Compound; Symmetry; Case; Functional; Remark; Result
InGaP2(001)/Pt interface; -; -; r2SCAN with HSE06 band edges; "this method failed a lab check: a barrier's change between two contacts on one III–V crystal; this method failed a lab check: a barrier's change between two nitrides or other such compounds on Si or Ge"; "ΦBn 0.96 eV; ΦBp 0.77 eV"
FePd2; I4/mmm; -; r2SCAN with spin–orbit coupling; -; "orbital moment of Fe for c-axis magnetisation 0.057 μB; orbital moment of Pd for c-axis magnetisation 0.029 μB; orbital moment μL of Fe for spins parallel to the a axis 0.052 μB; orbital moment μL of Pd for spins parallel to the a axis 0.033 μB"
Nb3AuSn; P21/m; 197Au Mössbauer spectrum; r²SCAN; -; "quadrupolar splitting for Au -1.48 mm/s; Vzz at the Au nucleus -13.9 ×10²¹ V/m²; gold electric field gradient (EFG) asymmetry parameter 0.17"
Zr3VRu4; P4/mmm; -; r²SCAN; -; "Néel point 112 K; Weiss temperature θW -65 K"
CoPtGe; P21/m; -; r2SCAN with spin–orbit coupling; -; "magnetocrystalline anisotropy coefficient 1.03 MJ/m³; magneto-crystalline anisotropy energy E_MCA 0.27 meV per magnetic atom; μ₀H_K 6.5 T; κ (magnetic hardness) 2.84; theoretical maximum energy product 32 kJ/m³"
wadeite (K2ZrSi3O9); -; zirconium-site vanadium; r2SCAN with HSE06 band edges; -; "E(+1/0) - E_VBM 2.48 eV; donor ionization energy (+1/0) 4.20 eV; acceptor ionization energy (0/-1) 3.93 eV; E_CBM - E(0/-1) 2.75 eV; E(-1/-2) - E_VBM 6.06 eV; E_CBM - E(-1/-2) 0.62 eV"
Ti4Nb2In; C2/m; -; r²SCAN; -; "Curie temperature TC 267 K; MFA critical temperature Tc 532 K; Weiss temperature θW 529 K; magnon bandwidth 643 meV"
KTl2OsBr8; P2/m; 189Os Mössbauer spectrum; r2SCAN+rVV10; -; "e²qQ for Os -13.08 mm/s; Vzz at the Os nucleus -18.4 ×10²¹ V/m²; osmium electric field gradient (EFG) asymmetry parameter 0.08"
Bi2WO6; Aea2; holes; HSE06 with spin–orbit coupling; -; S (300 K, doping 1e+18 cm⁻³) 735 μV K⁻¹
Y2Mo4O15; P21/c; holes; HSE06 with spin–orbit coupling; The holes are so heavy that they may hop rather than move in bands, which the calculation assumes; "maximum power factor divided by relaxation time at 600 K 6.0 ×10¹⁰ W/(m K² s); maximum power factor divided by relaxation time at 900 K 6.1 ×10¹⁰ W/(m K² s)"
amorphous Bi0.67W0.33O1.995; -; -; r²SCAN; a learned potential made the glass; static k value 23.222
Ni5Zn; Pmmn; -; r2SCAN with spin–orbit coupling; -; "magnetocrystalline anisotropy coefficient 0.11 MJ/m³; magneto-crystalline anisotropy energy E_MCA 0.0090 meV per magnetic atom"
P212121 BaSiO3(001) on an I4/mmm Bi2O2Se(112) substrate; -; -; r2SCAN+rVV10 with HSE06 band edges; -; electron barrier from Bi2O2Se into BaSiO3 3.39 eV
Na2Li2OsO6; P-31m; -; r²SCAN; -; "Vzz at the Os nucleus 1.98 ×10²¹ V/m²; osmium electric field gradient (EFG) asymmetry parameter 0.00; Os NQCC (absolute value) 41.2 MHz; highest-frequency Os NQR line 20.6 MHz"
SrRuTeO6; P312; -; r2SCAN shifted to the HSE06 gap; -; direct contribution to the absorption coefficient at 589 nm 20 per μm
Hf3RhIr2Al3; P-62m; 193Ir Mössbauer spectrum; r²SCAN; -; "quadrupolar splitting for Ir 6.56 mm/s; Vzz at the Ir nucleus 42.5 ×10²¹ V/m²; iridium electric field gradient (EFG) asymmetry parameter 0.00"
F-43m GaAs(111)B/F-43m AlP(111)A interface, lattice match 3; -; -; r2SCAN+rVV10; -; interface dipole potential step 0.57 eV
Nd2Co2SiC; Immm; -; r²SCAN; -; Curie–Weiss temperature excluding 4f moments -67 K
InPS4; I-4; Mn on In's site, in the growth that favours it most; r2SCAN with HSE06 band edges; -; "E_form at the VBM (q = +2) 0.77 eV; E_form at the VBM (q = +1) 0.48 eV; E_form at the VBM (q = 0) 0.80 eV"
R-3m GeSb2Te4(0001) on a R-3 ScCl3(0001) substrate; -; -; r2SCAN+rVV10 with HSE06 band edges; this method missed its lab check; electron barrier from ScCl3 into GeSb2Te4 -0.65 eV
Zr3I2Br4; P3m1; -; r2SCAN+rVV10 shifted to the HSE06 gap; -; direct contribution to the absorption coefficient at 589 nm 32 per μm
BaGaSnH; P3m1; point defect Cr_Ga; HSE06; -; "E(-1/-2) - E_VBM 0.70 eV; E_CBM - E(-1/-2) 0.12 eV"
Ti8CoCu3; P4/mmm; -; r2SCAN with spin–orbit coupling; -; "magnetocrystalline anisotropy coefficient -0.013 MJ/m³; magneto-crystalline anisotropy energy E_MCA -0.015 meV per magnetic atom"
Sb2S3; R-3m; -; HSE06 with spin–orbit coupling; -; "undoped a-axis Seebeck coefficient at 300 K -694 μV K⁻¹; Sc (undoped, 300 K) 702 μV K⁻¹"